Calculated properties

Calculations on cubic N4TaZr3 in Pm-3m with DFT-r2SCAN yield a density of 9.09 g/cc, an energy relative to competing phases of 121 meV atom⁻¹, an energy of cohesion of 7.21 eV/atom and an electronic density of states at the Fermi level N(E_F) of 0.36 per eV per atom.
Calculations on tetragonal O5WZn2 in I41/amd with DFT-r2SCAN yield a density of 6.13 g/cc, an energy relative to competing phases of 193 meV atom⁻¹ and an energy of cohesion of 4.96 eV/atom.
With r2SCAN+rVV10, we obtain for Ag2InAs in Pmm2 a density of 7.46 g/cc, an energy relative to competing phases of 134 meV atom⁻¹, an energy of cohesion of 3.06 eV/atom and an electronic density of states at the Fermi level N(E_F) of 0.22 per eV per atom.
With DFT-r2SCAN, we obtain for cubic HgMg6O8 in Fm-3m a density of 5.04 g/cc, an energy relative to competing phases of 179 meV atom⁻¹ and an energy of cohesion of 4.49 eV/atom.
With r2SCAN+rVV10, we obtain for cubic F8SeSi in F-43m a density of 2.98 g/cc, an energy relative to competing phases of 205 meV atom⁻¹ and an energy of cohesion of 3.87 eV/atom.
With DFT-r2SCAN, we obtain for CoAgSnGe2 in I4/mmm a density of 7.90 g/cc, an energy relative to competing phases of 222 meV atom⁻¹, an energy of cohesion of 3.54 eV/atom and an electronic density of states at the Fermi level N(E_F) of 0.45 per eV per atom.
With r2SCAN+U, we obtain for monoclinic La3O6Sc in Pm (spin-restricted) a density of 6.23 g/cc.
With DFT-r2SCAN, we obtain for tetragonal AuFeSi2 in P4/mmm a density of 9.37 g/cc, an energy relative to competing phases of 76 meV atom⁻¹, an energy of cohesion of 4.49 eV/atom and an electronic density of states at the Fermi level N(E_F) of 0.25 per eV per atom.
With DFT-r2SCAN, we obtain for orthorhombic GeO2Zn in Pca21 a density of 4.93 g/cc, an energy relative to competing phases of 40 meV atom⁻¹ and an energy of cohesion of 4.25 eV/atom.
Calculations on HfC2O5 in P-1 with r2SCAN+rVV10 yield a density of 4.64 g/cc, an energy relative to competing phases of 93 meV atom⁻¹, an energy of cohesion of 6.68 eV/atom and an electronic density of states at the Fermi level N(E_F) of 0.01 per eV per atom.
Calculations on monoclinic NbNi2Ti in Pm with DFT-r2SCAN yield a density of 7.88 g/cc, an energy relative to competing phases of 20 meV atom⁻¹ and an energy of cohesion of 5.42 eV/atom.
With r2SCAN+rVV10, we obtain for triclinic MnSb2Se5 in P-1 a density of 5.47 g/cc, an energy relative to competing phases of 29 meV atom⁻¹, an energy of cohesion of 3.23 eV/atom and an electronic density of states at the Fermi level N(E_F) of 0.06 per eV per atom.
With r2SCAN+rVV10, we obtain for monoclinic LaNbS4 in P21/c a density of 4.22 g/cc, an energy relative to competing phases of 50 meV atom⁻¹ and an energy of cohesion of 5.54 eV/atom.
With DFT-r2SCAN, we obtain for hexagonal NTa3 in P6322 a density of 15.68 g/cc, an energy of cohesion of 7.89 eV/atom and an electronic density of states at the Fermi level N(E_F) of 0.704 per eV per atom.
Calculations on K2MnAgH6 in Fm-3m with DFT-r2SCAN yield a density of 3.38 g/cc, an energy relative to competing phases of 67 meV atom⁻¹, an energy of cohesion of 2.31 eV/atom and an electronic density of states at the Fermi level N(E_F) of 0.07 per eV per atom.
With r2SCAN+U+rVV10, we obtain for monoclinic F4GaNbO2 in C2 (spin-restricted) a density of 4.51 g/cc.
With r2SCAN+rVV10, we obtain for D03 Cu3Sb a density of 8.97 g/cc, an energy of cohesion of 3.59 eV/atom and an electronic density of states at the Fermi level N(E_F) of 0.254 per eV per atom.
Calculations on trigonal GeS6W2 in P-3m1 with r2SCAN+rVV10 yield a density of 6.27 g/cc, an energy relative to competing phases of 73 meV atom⁻¹ and an energy of cohesion of 5.04 eV/atom.
Calculations on CoSO3·5H2O in P1 with r2SCAN+rVV10 yield a density of 2.34 g/cc, an energy relative to competing phases of 43 meV atom⁻¹ and an energy of cohesion of 3.82 eV/atom.
With DFT-r2SCAN, we obtain for trigonal Au2InLaO4 in P-3 a density of 9.20 g/cc, an energy relative to competing phases of 98 meV atom⁻¹ and an energy of cohesion of 4.81 eV/atom.
Calculations on rhombohedral AlC2NaO6 in R-3 with DFT-r2SCAN yield a density of 2.91 g/cc and an energy of cohesion of 5.78 eV/atom.
Calculations on NbO(SeO3)F in P1 with r2SCAN+rVV10 yield a density of 4.22 g/cc, an energy relative to competing phases of 15 meV atom⁻¹ and an energy of cohesion of 5.19 eV/atom.
With r2SCAN+U, we obtain for ZrVO3 in R3c a density of 5.35 g/cc and an energy relative to competing phases of 35 meV atom⁻¹.
Calculations on monoclinic F6NbY in Pm with DFT-r2SCAN yield a density of 4.14 g/cc and an energy of cohesion of 5.69 eV/atom.